formula  system  method  remark  zinc-67 quadrupolar coupling C_Q [MHz]
InGaZnO4 in a low-density amorphous state at 4.75 g/cm³  Zn atom (bonded to 4 O at 1.90 to 2.07 Å), defect-free, quenched sample 8  r2SCAN with semicore states  such values missed their lab check; a learned potential made the glass  22.4